compound & system & method & remark & result \\
\hline
aqueous cleavage of the Si-H bond of Si(OSiH3)2(SiH3)-H (a cluster model of silicon's native oxide) by water & in neat water with 3 additional explicit waters, associative route & LC-ωPBE-D3(BJ)/SMD//B3LYP-D4 & this method missed its lab check & Δ‡G at 25 °C (greatest increase from the reactants or any preceding local minimum) 95.3 kJ/mol; per-bond log10 TST rate (rate in s⁻¹) in water alone at T = 25 °C -3.9 \\
isolated slab with 6 metal-atom layers built from bulk P42/nmc ZrO$_2$ in the (001) orientation & indexed with a = 3.6 Å, b = 3.6 Å, c = 5.2 Å, coverage of 1 H$_2$O per 26 Å² on each surface & LDA on r²SCAN+rVV10 geometries & not checked against measurements; the film left that phase as it relaxed, and what it became depends on the search & surface excess energy per unit area relative to the parent crystal and gaseous H$_2$O at 0 K, averaged over both sides 0.229 J/m2; E$_{form}$ from bulk monoclinic P21/c and free molecular H$_2$O at 0 K 116.2 meV per cation \\